First-principles data

r2SCAN predicts that triclinic C12H36Cl12O6S6Tc3 (No. 2) (at 3 GPa) has a maximum atom-resolved spin moment of 2.184 μ_B.